r2SCAN meta-GGA gives Si: silicon with 1 B and 1 Sb added, and 4 Si removed, structure 0d8457 an energy relative to the starting structure of -2.12 eV.